DFT results

* monoclinic CdZn2O3 (cadmium zinc oxide) (space group Cm, No. 8): GGA-PBEsol shortest distance from Zn to its first shell of neighbours 1.950 Å, longest distance from Zn to its first shell of neighbours 2.017 Å
* monoclinic Zn2SiGeN4 (space group Pc, No. 7): GGA-PBEsol shortest distance from Zn to its first shell of neighbours 2.012 Å, longest distance from Zn to its first shell of neighbours 2.050 Å
* monoclinic BeCd4Zn3Te8 (beryllium cadmium zinc telluride) (space group Pm, No. 6): DFT-LDA shortest distance from Zn to its first shell of neighbours 2.576 Å, longest distance from Zn to its first shell of neighbours 2.653 Å
* monoclinic Ga3CdZn2Sc3O12 (space group Cm, No. 8): GGA-PBEsol shortest distance from Zn to its first shell of neighbours 1.940 Å, longest distance from Zn to its first shell of neighbours 1.978 Å
* ZnWO4 (space group P2/c): GGA-PBE shortest distance from Zn to its first shell of neighbours 2.067 Å, longest distance from Zn to its first shell of neighbours 2.264 Å
* Mg3CdZn2O6 (space group Cm): GGA-PBEsol shortest distance from Zn to its first shell of neighbours 1.962 Å, longest distance from Zn to its first shell of neighbours 2.004 Å
* monoclinic MgCdZn2O4 (magnesium cadmium zinc oxide) (space group Pm, No. 6): GGA-PBE shortest distance from Zn to its first shell of neighbours 1.997 Å, longest distance from Zn to its first shell of neighbours 2.028 Å
* monoclinic MgZnO2 (magnesium zinc oxide) (space group C2/m, No. 12): GGA-PBEsol shortest distance from Zn to its first shell of neighbours 2.127 Å, longest distance from Zn to its first shell of neighbours 2.138 Å
* monoclinic Zn3P2O8 (space group C2/c, No. 15): GGA-PBE shortest distance from Zn to its first shell of neighbours 1.919 Å, longest distance from Zn to its first shell of neighbours 2.033 Å
* Mg2Zn3O5 (space group Cm): DFT-LDA shortest distance from Zn to its first shell of neighbours 1.947 Å, longest distance from Zn to its first shell of neighbours 1.960 Å